Calculated properties

Compound	System	Functional	Maximum N-H bond length within the adsorbate [Å]
N2H4 adsorbed on the Mo(110) surface precovered with 2.9 × 10^14 (CH3)3CN/cm²	surface cell area 1.75 nm²	rev-vdW-DF2	1.03